We ran r2SCAN on a single O vacancy near where noncrystalline Al2O3 meets the (11-20) face of ZnO (at a depth of 0.6 Å in the ZnO from interface 2, with 1 Al + 3 Zn as nearest neighbors) (remark: one site in one model; one charge is only metastable; the same calculation in HSE06 missed its lab check) and found that its E(+2/+1) − E_V, with E_V of ZnO is 1.71 eV, its E(+2/0) − E_V, with E_V of ZnO is 1.51 eV and its E(+1/0) − E_V, with E_V of ZnO is 1.31 eV.